ScPd₂Si₂ (I4/mmm, No. 139) by r²SCAN -> DOS near EF (about ±0.2 eV) 0.520 states/eV per atom
Li₂GeMoN₄ (I-4, No. 82), biaxially strained by -1% in the (001) plane by optB88-vdW -> theoretical band gap 1.7 eV